DFT results

Within PET-OMat-S (machine-learned potential), FeMg<sub>3</sub>S<sub>8</sub> (R-3) (ε<sub>biax</sub> = -4.5% in the (11-20) plane, all other strains zero) is found to have a total energy per atom referenced to zero strain of 46.10 meV per atom and an average in-plane normal stress (+ tensile, − compressive) of -10.42 GPa.

Within r2SCAN+rVV10, γ-GaSe (R3m) (remark: doubtful: it includes the strain energy of another functional's geometry) is found to have a formation energy of -0.67 eV atom⁻¹. In the lab, GaSe (phase not stated) shows a formation enthalpy of -161.2 kJ/mol, or -0.8354 eV/atom.

SrAg<sub>2</sub>As<sub>2</sub> (P4/nmm) was studied in PET-OMat-S (machine-learned potential), where its lowest zone-center optical phonon frequency (negative if imaginary) equals 39.80 cm^-1.

La<sub>2</sub>AsF<sub>2</sub>Cl (P4mm) was studied in DFT (PBE), where its K<sub>0</sub> equals 66 GPa.

Within MACE-MPA-0 (machine-learned potential), Y2PdO4 (I4/mmm) is found to have a K<sub>0</sub> of 153 GPa.

Ge2Si3C3Sn2 (R3m) was studied in rev-vdW-DF2, where its cell volume per atom equals 16.7 Å³/atom.

ordered Ge<sub>2.5</sub>Si<sub>0.5</sub>N<sub>4</sub> (R-3m) (+1% biaxial strain parallel to (10-10)) was studied in HSE06@PBE, where its calculated electronic band gap equals 3.21 eV.

Within PBE+D3(BJ), MoReS<sub>3</sub>Se (P3m1) is found to have a cell volume per atom of 17.5 Å³/atom.

ZrS2 (P42/nmc) was studied in GFN1-xTB (tight binding), where its relative energy vs. the Fm-3m polymorph equals -31.56 meV per atom.

Within DFT (PBE), a two-dimensional structure of GeSb<sub>2</sub>SeTe<sub>3</sub> (uniaxial ε = -1% along the shortest lattice translation) (remark: doubtful: the k-points may have missed a band edge, or a crossing of bands) is found to have a valence band maximum below the vacuum level of 4.89 eV.

Within DFT (r2SCAN), LaIrGe3 (I4mm) (+2% biaxial strain in the (001) plane, other dimensions held) is found to have a nearest-neighbor distance averaged over all atoms of 2.623 angstrom, a shortest center-to-vertex distance in the La coordination polyhedron of 3.295 angstrom and a longest La–X distance (X = first-shell neighbor) of 3.603 angstrom.

Within DFT (PBE), CsPd2F5 (Imma) (+2.25% biaxial strain in the (001) plane) is found to have a longest Cs–X distance (X = first-shell neighbor) of 3.321 angstrom and a strain perpendicular to the (001) plane of -2.221 %.